DFT results

Compound	Space group	Functional	Crystal density [g/cm^3]	Cohesive energy [eV atom⁻¹]
Hg3Ta4O12	R3, no. 146	r²SCAN	8.42	5.88